Calculated properties

Compound & Symmetry & Functional & Result & experiment \\
\hline
Ag$_2$MgC$_2$O$_6$ & C2/m, #12 & r2SCAN shifted to the HSE06 gap & n$_∞$ 1.79; optical permittivity ε$_{opt}$ 3.21; index of refraction at 589 nm 1.82; Δn(λ → ∞) 0.188; double refraction for 589 nm light 0.202; Abbe number 40 & - \\
anatase-type SnO2 & I41/amd & r2SCAN shifted to the HSE06 gap & n$_∞$ 1.86; optical permittivity ε$_{opt}$ 3.46; index of refraction at 589 nm 1.90; Δn(λ → ∞) 0.043; double refraction for 589 nm light 0.044; Abbe number 33 & SnO2 (P42/mnm): refractive index = 2 (at 589 nm); SnO2 (cassiterite (rutile), P42/mnm): size of the birefringence = 0.097 (at 589 nm); SnO2 (rutile, P42/mnm): electronic permittivity = 3.9 \\
α-Bi2O2(SeO3) & Aem2 & r2SCAN shifted to the HSE06 gap+SOC & n$_∞$ 2.22; optical permittivity ε$_{opt}$ 4.92; index of refraction at 589 nm 2.31; Δn(λ → ∞) 0.081; double refraction for 589 nm light 0.095; Abbe number 19 & - \\
Al$_4$C$_2$SeS & I$\bar{4}$, #82 & r2SCAN shifted to the HSE06 gap & n$_∞$ 2.48; optical permittivity ε$_{opt}$ 6.13; index of refraction at 589 nm 2.59; Δn(λ → ∞) 0.068; double refraction for 589 nm light 0.078; lowest photon energy with direct absorption coefficient α$_{dir}$ ≥ 1 μm⁻¹ 3.79 eV & - \\
AgPbC$_2$O$_6$ & C2/c, #15 & r2SCAN shifted to the HSE06 gap & n$_∞$ 2.61; optical permittivity ε$_{opt}$ 6.82; index of refraction at 589 nm 1.49; Δn(λ → ∞) 1.151; double refraction for 589 nm light 0.293; lowest photon energy with direct absorption coefficient α$_{dir}$ ≥ 1 μm⁻¹ 1.49 eV & - \\
IrPtI$_6$Br & P312, #149 & r2SCAN+rVV10 shifted to the HSE06 gap & n$_∞$ 3.20; optical permittivity ε$_{opt}$ 10.2; index of refraction at 589 nm 2.80; Δn(λ → ∞) 0.123; double refraction for 589 nm light 0.086; lowest photon energy with direct absorption coefficient α$_{dir}$ ≥ 1 μm⁻¹ 1.33 eV & - \\
C$_{22}$H$_{24}$N$_2$O$_{18}$ & P$\bar{1}$, #2 & r2SCAN+rVV10 shifted to the HSE06 gap & n$_∞$ 1.73; optical permittivity ε$_{opt}$ 3.00; index of refraction at 589 nm 1.78; Δn(λ → ∞) 0.294; double refraction for 589 nm light 0.338; Abbe number 21 & - \\
V$_3$O$_4$F$_2$ & Pc, #7 & r2SCAN+U shifted to the HSE06 gap & n$_∞$ 2.52; optical permittivity ε$_{opt}$ 6.37; index of refraction at 589 nm 3.37; Δn(λ → ∞) 0.206; double refraction for 589 nm light 0.289; lowest photon energy with direct absorption coefficient α$_{dir}$ ≥ 1 μm⁻¹ 1.86 eV & - \\
Tl$_3$Na$_2$CsCl$_6$ & C2/m, #12 & r2SCAN+rVV10 shifted to the HSE06 gap & n$_∞$ 1.85; optical permittivity ε$_{opt}$ 3.43; index of refraction at 589 nm 1.90; Δn(λ → ∞) 0.023; double refraction for 589 nm light 0.025; Abbe number 25 & - \\
OsRb$_2$F$_8$ & Imm2, #44 & r2SCAN shifted to the HSE06 gap+SOC & n$_∞$ 1.56; optical permittivity ε$_{opt}$ 2.44; index of refraction at 589 nm 1.58; Δn(λ → ∞) 0.040; double refraction for 589 nm light 0.042; Abbe number 46 & - \\
ZrBaSi$_2$O$_7$ & P2$_1$/c, #14 & r2SCAN shifted to the HSE06 gap & n$_∞$ 1.73; optical permittivity ε$_{opt}$ 3.00; index of refraction at 589 nm 1.75; Δn(λ → ∞) 0.007; double refraction for 589 nm light 0.007; Abbe number 54 & - \\
VSn$_2$F$_8$ & C2/m, #12 & r2SCAN+U+rVV10 shifted to the HSE06 gap & n$_∞$ 1.78; optical permittivity ε$_{opt}$ 3.15; index of refraction at 589 nm 1.82; Δn(λ → ∞) 0.059; double refraction for 589 nm light 0.066; Abbe number 20 & - \\
cubic antiperovskite Ca$_3$GeO & - & r2SCAN shifted to the HSE06 gap & n$_∞$ 3.75; optical permittivity ε$_{opt}$ 14.1; index of refraction at 589 nm 3.28; lowest photon energy with direct absorption coefficient α$_{dir}$ ≥ 1 μm⁻¹ 0.48 eV; computed excess of the optical onset over the energy gap 0.00 eV; lowest photon energy with direct absorption coefficient α$_{dir}$ ≥ 10 μm⁻¹ 1.20 eV & - \\
CsLa2Ag3S5 & Cmcm & r2SCAN+rVV10 shifted to the HSE06 gap & n$_∞$ 2.45; optical permittivity ε$_{opt}$ 6.03; index of refraction at 589 nm 2.63; Δn(λ → ∞) 0.090; double refraction for 589 nm light 0.122; lowest photon energy with direct absorption coefficient α$_{dir}$ ≥ 1 μm⁻¹ 2.80 eV & - \\
β-CdC$_2$O$_4$ & - & r2SCAN shifted to the HSE06 gap & n$_∞$ 1.72; optical permittivity ε$_{opt}$ 2.95; index of refraction at 589 nm 1.74; Δn(λ → ∞) 0.296; double refraction for 589 nm light 0.311; Abbe number 46 & - \\
UAgBr$_6$ & P$\bar{3}$1m, #162 & r2SCAN+rVV10 shifted to the HSE06 gap & n$_∞$ 2.09; optical permittivity ε$_{opt}$ 4.35; index of refraction at 589 nm 2.31; Δn(λ → ∞) 0.132; double refraction for 589 nm light 0.313; lowest photon energy with direct absorption coefficient α$_{dir}$ ≥ 1 μm⁻¹ 2.26 eV & - \\